Crystal  Symmetry  Theory  Incompressibility [GPa]
Zn5Fe5GaGeS16  P1, no. 1  r²SCAN  39